## Fe₈MnNb₃ (space group R3m, no. 160)
r²SCAN results
mean atomic volume: 13.4 A^3/atom

## FeCmO₃ (space group Pnma, no. 62)
HSE06 results
computed lowest direct bandgap: 3.66 eV
computed Eg (with SOC): 3.23 eV